Simulation summary

| Formula | System | Theory | Instantaneous restoring force experienced by the SiH moiety at time 66.25 fs [eV/Å] | Instantaneous restoring force experienced by the SiH moiety at time 86.55 fs [eV/Å] |
|---|---|---|---|---|
| Si0.5Ge0.5(100)-(2×1), with one H on each dimer atom, then modified (added O: 3.3 per nm²) | recoil ejection of SiH from the surface, kick along the outward normal to the group SiH as a whole, which has 1 Si-Ge and 2 Si-O bonds to the surface and whose Si lies 1.36 Å below the highest atom, 1.22 nm² cell at 0 K, one trajectory after a recoil of 15.58 eV | r2SCAN molecular dynamics | 1.21 | 0.36 |